{"formula": "freestanding (100)-oriented monoclinic ZrO2 (P21/c) thin film with a thickness of 6 cation layers", "case": "-3% equibiaxial strain, adsorbate-free", "xc": "r2SCAN+rVV10", "remark": "not checked against measurements", "surface energy (mean of both faces, relative to the equally strained crystal) [J/m2]": 2.1, "energy with respect to strain-free monoclinic bulk (P21/c) [meV per cation]": 630.3, "excess energy of the equally strained parent bulk over the zero-strain bulk monoclinic polymorph (P21/c) [meV per cation]": 71.5, "absolute value of the vacuum-level discontinuity across the film [eV]": 0.00}
{"formula": "free-standing (110)-oriented film of polar orthorhombic HfO2 (Pmn21, 5 cation layers thick)", "case": "orientation given in the axes of a 3.4 × 5.1 × 3.8 Å cell, both faces clean", "xc": "PBEsol on r2SCAN+rVV10 geometries", "remark": "not checked against measurements", "surface energy (mean of both faces) [J/m2]": 1.3, "energy measured from that of the bulk P21/c monoclinic structure [meV per cation]": 504.2, "bulk energy of the parent phase with respect to monoclinic P21/c bulk [meV per cation]": 115.1, "absolute value of the vacuum-level discontinuity across the film [eV]": 0.00}